Q: What does ωB97M-V//r2SCAN+rVV10 give for a neutral Pb atom on Si's site in Cl-covered Si(110) (A = 1.25 nm² per surface cell) (remark: r2SCAN+rVV10 missed its lab check; includes the strain of a crowded layer)?
A: The E_seg(6→surface), negative = favourable is 0.44 eV, the ΔE_seg(L6→L2), negative for favourable segregation is -0.09 eV, the subsurface segregation energy from layer 6 to layer 3, negative if favored is -0.08 eV and the segregation energy from the sixth to the fourth atomic layer, negative if favourable is -0.05 eV.

Q: What does RPBE//r2SCAN+rVV10 give for a neutral Te atom on Si's site in Cl-covered Si(110) (A = 1.25 nm² per surface cell) (remark: r2SCAN+rVV10 missed its lab check; includes the strain of a crowded layer)?
A: The E_seg(6→surface), negative = favourable is -1.33 eV, the ΔE_seg(L6→L2), negative for favourable segregation is -0.44 eV, the subsurface segregation energy from layer 6 to layer 3, negative if favored is -0.07 eV, the segregation energy from the sixth to the fourth atomic layer, negative if favourable is -0.07 eV and the segregation energy from the sixth atomic layer to the top atomic layer, with that site's Cl released to the gas as ½ Cl2 (negative if favourable) is -0.68 eV.

Q: What does r2SCAN+rVV10 give for a neutral S atom on P's site in clean InP(110) (1.47 nm² cell) (remark: this method missed its lab check; may include the trapping of the dopant's carrier)?
A: The E_seg(6→surface), negative = favourable is -1.00 eV, the ΔE_seg(L6→L2), negative for favourable segregation is -0.50 eV, the subsurface segregation energy from layer 6 to layer 3, negative if favored is -0.28 eV and the segregation energy from the sixth to the fourth atomic layer, negative if favourable is -0.20 eV.

Task: estimate the HSE06-D3(BJ)//r2SCAN+rVV10 result for a neutral Se atom on P's site in adsorbate-free GaP(110) (A = 1.25 nm² per surface cell) (remark: r2SCAN+rVV10 missed its lab check; its electronic state is in doubt; may include the trapping of the dopant's carrier).
Answer: E_seg(6→surface), negative = favourable -1.10 eV, ΔE_seg(L6→L2), negative for favourable segregation -0.36 eV, subsurface segregation energy from layer 6 to layer 3, negative if favored -0.36 eV and segregation energy from the sixth to the fourth atomic layer, negative if favourable -0.25 eV

Q: What does RPBE//r2SCAN+rVV10 give for a neutral Sb atom on As's site in clean AlAs(110) (1.36 nm² cell) (remark: r2SCAN+rVV10 missed its lab check)?
A: The E_seg(6→surface), negative = favourable is -0.46 eV, the ΔE_seg(L6→L2), negative for favourable segregation is -0.07 eV, the subsurface segregation energy from layer 6 to layer 3, negative if favored is -0.10 eV and the segregation energy from the sixth to the fourth atomic layer, negative if favourable is -0.01 eV.